InI3 (P-3) (temperature: 150) was studied in Boltzmann equation in r²SCAN, where its average lattice thermal conductivity at 150 K from the Boltzmann transport equation with r2SCAN equals 0.69 W m⁻¹ K⁻¹, its κ_lat along the lowest-conductivity axis (T = 150 K, BTE, r²SCAN) equals 0.68 W m⁻¹ K⁻¹, its κ_ph anisotropy ratio (max/min, 150 K, r2SCAN-BTE) equals 1.05, its mean relative spectral width of the phonon modes at 150 K from Boltzmann transport theory at the r²SCAN level equals 2.55 % and its r2SCAN BTE coherent share of κ_lat at 150 K equals 25.74 %.